DFT results

crystal & symmetry & system & method & remark & result \\
\hline
F on O's site in amorphous In-Ga-Zn oxide (In:Ga:Zn = 1:2:1) & - & at an O site originally bonded to Ga at 1.84 Å, Ga at 1.93 Å, In at 2.10 Å, Zn at 2.30 Å & HSE06 & a learned potential made the glass; not checked against measurements; one site in one model & Fermi level, counted upwards from the conduction band minimum, at which the ion takes two electrons and parts into a neutral O vacancy and a distant ion (charge +1) 0.26 eV \\
orthorhombic molybdenum nitride MoN & Pnma & Br_i migration, Br replacing N at rest, the N atom expelled, D along [001] (slowest direction) & r2SCAN + harmonic transition-state theory & not checked against measurements; the small cell strains the interstitial, raising its energy; the small cell strains the saddle, raising its energy; the barrier along one axis is at rougher settings; one hop wasn't confirmed by a DFT saddle, so a barrier may be higher; a lower path may have been missed; most of the impurity would be trapped at vacancies, so a measured diffusivity would be lower & log₁₀ D (D in m²/s) at 100 °C -73.9; log₁₀ D (D in m²/s) at 400 °C -44.0; log₁₀ D (D in m²/s) at 800 °C -30.2; effective activation energy of diffusivity, −k_B d(ln D)/d(1/T), at 400 °C 4.97 eV; log10 of the diffusion pre-exponential factor D_0 (m²/s) at 400 °C -6.8 \\
[Ga(C6H5N3)2(H2O)4]3+ (solvent: water) & - & octahedral, singlet, ligand bound by 2 ring N, protonated at ring N ×2; ligand, in any protonation state: benzotriazole & ωB97M-V/SMD//B3LYP-D4 with no outer waters & - & IAO charge on Ga 1.31 e; mean intrinsic atomic orbital charge per benzotriazole ligand 0.35 e; mean net charge per inner-sphere water molecule in the intrinsic atomic orbital basis 0.25 e; IAO partial charge of the most positively charged hydrogen atom 0.456 e \\
near-interfacial In DB backed by one O and two As in the HfO2/InAs(001) heterostructure (In-terminated substrate) & - & 0.3 Å into the InAs from interface 1, the upper cation-terminated (001) face of InAs against HfO2, total charge +1, reaction: In-H → bare In + H in a nearby bond & r²SCAN & one path at one site in one model; the bonds that change differ from those named; not checked against measurements & TS energy w.r.t. neutral passivated site + h⁺ at E_VBM(InAs) 0.90 eV; final-state total energy relative to the neutral passivated site plus a hole at the InAs valence-band edge 0.54 eV \\